Simulation summary

r2SCAN+U gives Sr6ZrTi3Tc2O18 (I4) an E_f of -3.18 eV atom⁻¹.
derived from the RPA on formation and cohesion (on r2SCAN's orbitals) predicts that Ag3RuS8 (R-3, No. 148) has a RPA formation energy per S atom of -0.21 eV.